formula  space group  system  method  remark  result
monoclinic AgInTeSe  Cc, #9  Sn_{In}  DD-RSH-CAM  -  (1+/0) donor level above the valence band 1.21 eV; (1+/0) donor level below the conduction band 0.01 eV
laurite (ruthenium(IV) sulfide)  -  N_{S}, defect formation energy minimized over growth conditions  r²SCAN with HSE06 band edges  -  formation energy for E_F in the middle of the band gap 3.17 eV
TlCuThSe3  Cmcm  F on Se's site, site 8f at 0 0.37 0.57  HSE  -  (1+/1-) transition level above the valence band 2.03 eV; (1+/1-) transition level below the conduction band 0.23 eV
cubic rubidium chloroplatinate (Rb2PtCl6)  Fm-3m, #225  Li_{i}  r²SCAN+rVV10 with HSE06 band edges  further charges may be stable  zero-phonon transition energy for hole capture by the q = 0 defect 2.11 eV; d_FC (hole capture, initial charge state 0) 0.86 eV; mean phonon energy E_ph for capture of a hole by the 0 charge state 28 meV; lower-bound estimate of the Huang–Rhys parameter S for hole trapping in charge state 0 30.5; classical NMP hole-capture barrier (initial charge state 0) 0.45 eV; PL band maximum ħω_max for radiative capture of a VBM hole in charge state 0 1.25 eV
tetragonal YPd5Al2  I4/mmm, #139  isolated Si impurity  r²SCAN  it replaces Al  heat of solution ΔH_sol at the solubility limit 0.39 eV; ΔV -1.0 Å³ per solute atom
monoclinic SrVO3(001) surface  P21/m, #11  top layer O, then Sr  r²SCAN+U  -  site-projected magnetic moment of the outermost V atoms 0.74 Bohr magnetons
monoclinic zirconium(IV) oxide  P21/c, #14  Ga_{Zr}-Mg_{Zr} associate  r²SCAN  the host may rearrange around Ga_Zr–Mg_Zr(-1)  binding energy ((Ga_{Zr}-Mg_{Zr}) (q = -1) from Ga_{Zr} (q = -1) + Mg_{Zr} (q = 0), energy cost of separating the pair) 0.82 eV
alpha-quartz SiO2  P3221  C on O's site next to N on O's site  HSE  -  binding energy (E_F at midgap, energy cost of separating the pair) 2.51 eV; binding energy (neutral defects, energy cost of separating the pair) 2.66 eV